Calculated properties

## aqueous oxidation of the Si-Si bond of Si(OH)-Si at a corner of a ten-atom cage cut from silicon and capped with H, as on a (111) face (a cluster model of silicon) by H2SO5, 3 more explicit waters, c(etchant) = 1 mol/L, etchant preassembled, oxidation in multiple steps
ωB97M-V/C-PCM//B3LYP-D4 results
remark: this method missed its lab check; in ωB97M-V/SMD it lies below a neighboring minimum, so is no barrier from that side
Gibbs energy of the first transition state relative to the separated reactants (Si-O forms and 2 H transfers, 25 °C): 82.7 kJ/mol

## the reaction HCO* → CO* + H* on Ir(100)
harmonic transition-state theory on rev-vdW-DF2 results
remark: this method missed its lab check on barriers; the saddle is mainly another motion than the bond's breaking
log10 of the forward rate constant in s⁻¹ (200 °C): 7.1
log10 of the forward rate constant in s⁻¹ (300 °C): 8.4
log10 of the forward rate constant in s⁻¹ (400 °C): 9.3
log10 of the backward rate constant in s⁻¹ (300 °C, per site at unit coverages): -1.7

## silicon (001)-2x1 passivated with hydrogen except at the sites involved, reaction B(C2H5)2* → BH(C2H5)* + C2H4(g) (β-hydride elimination; the group's β H atom goes to the B atom that bore the alkyl) at the two atoms of one dimer (Si-B(C2H5)2 and Si-H), simulation cell of area 2.36 nm²
HSE06-D3(BJ)//r2SCAN+rVV10 with a CCSD(T) cluster correction results
remark: not checked against measurements
reaction energy (to the separated products): 1.59 eV

## polar o-ZrO2 co-doped on the cation sublattice with Y (6.25%) and V (6.25%), fully relaxed (zero stress), one Zr28Y2V2O64 SQS realization, single ferroelectric domain, Voigt axes 1 ∥ long lattice vector and 3 ∥ P counted from fluorite
DFT-LDA results
remark: not checked against measurements; functionals disagree widely
piezoelectric constant e33: -1.87 C/m²

## interstitial oxygen near the HfO2/Si(001) heterointerface, 8.0 Å into the Si from interface 2, the lower (001) face of Si against HfO2, bonded to 2 Si at charge 0
HSE06 hybrid DFT results
remark: one site in one model
net spin moment (charge state 0): 0.00 μB
length of the O atom's shortest bond, to Si (charge state 0): 1.612 Å
intrinsic atomic orbital (IAO) charge of the O atom (charge state 0): -0.92 e

## amorphous Si3N4 with NH2 and NH surface densities of 4.3 and 4.3 nm⁻², etch step (*N)2(*NH)SiF + HCl(g) → (*N)(*NH)SiClF + *NH (HCl breaking the Si-N back bond (to *N)), Si site with initial bond lengths Si-F 1.61 Å and Si-N 1.70, 1.78, 1.82 Å, breaking the 1.78 Å bond, 1.16 nm² cell
HSE06-D3(BJ)//r2SCAN+rVV10 results
remark: r2SCAN+rVV10 missed its lab check on barriers; a higher saddle may lie on the way; its edge-sharing tetrahedra may be unusually reactive; one patch of a glass that a learned potential made; one site of one small amorphous model; the saddle covers only part of the step; the surface is metastable, as it has a lower form
transition-state energy (relative to the separated reactants): 0.29 eV
reverse barrier: 1.26 eV

## ordered Hf0.5Zr0.5O2 (space group Cmmm, no. 65), Cu(Zr) defect
HSE06 hybrid DFT results
remark: less sure for a partly filled d or f shell; the host's gap may be too narrow; this method missed its lab check
transition level above valence band (-2/-3): 3.96 eV
transition level below conduction band (-2/-3): 1.40 eV

## an extra Ge atom in silicon-rich hydrogenated amorphous silicon nitride (SiN:H) with 13% H, charge +1, Fermi level at mid-gap, mean over cells' lowest sites
r2SCAN meta-GGA results
remark: not checked against measurements; the glass is a bond-switching model; an electronic state is unsure
solution energy (against bulk Ge): 2.32 eV
solution energy (against a free Ge atom): -1.55 eV

## CoSi (space group P213), free-standing 0.76 nm thick (111) film, 12 atomic layers, unlike faces with the top one Co-terminated and cut 0.71 Å above the next Si layer, with 3 N atoms/nm² adsorbed in an ordered layer on the top face
RPBE on rescaled r2SCAN geometries results
remark: this method missed its lab check on elements' work functions
work function (mean of the top and bottom faces): 5.01 eV

## gaseous Pt(C2H4)(CO)2, name: dicarbonyl(ethylene)platinum
G0W0@ωB97X-D3(BJ)//ωB97X-D3(BJ) results
remark: not checked against measurements
binding energy of occupied level 7 (counted from the highest, with levels of like energy grouped): 15.0 eV
binding energy of occupied level 8 (counted from the highest, with levels of like energy grouped): 16.1 eV
binding energy of occupied level 9 (counted from the highest, with levels of like energy grouped): 16.2 eV
binding energy of occupied level 10 (counted from the highest, with levels of like energy grouped): 16.2 eV
binding energy of occupied level 11 (counted from the highest, with levels of like energy grouped): 16.7 eV
binding energy of occupied level 12 (counted from the highest, with levels of like energy grouped): 19.3 eV

## ZB GaAs, nearest-neighbor Sn(Ga)–V(Ga) pair, charge -1, spin 1/2, about C1 symmetry, nucleus: As with 4 Ga at 2.45 to 2.48 Å, 4.07 Å from the atom with the most spin, the higher in isotropic coupling's size of 2 such
HSE06 hybrid DFT results
remark: probably depends on the cell's size; sensitive to the k-mesh; the isotropic part lacks core polarization; in a test radical the isotropic part was over 25% off the all-electron value
principal ⁷⁵As hyperfine value (smallest in size): 2.38 MHz
principal ⁷⁵As hyperfine value (middle in size): 3.38 MHz
principal ⁷⁵As hyperfine value (largest in size): 60.3 MHz

## pristine (101) facet of anatase TiO2, Cl atom (bonded to Si, and to Ti of the surface; one of 2 alike) of intact adsorbed SiH2Cl2, areal coverage of 0.86 per square nanometer
r2SCAN on r2SCAN+rVV10 geometries results
remark: at best metastable, as a reacted form is lower
Bader charge of Cl (ground state): -0.73 e
Bader charge of Cl (with the core hole, counting its charge): 0.01 e
adsorbate's gain of Bader electrons with the core hole (which overstates the charge transfer): 0.10